DFT results

r²SCAN run on Ni4RhPt7 in P-1 finished: net magnetization = 0.60 μB per atom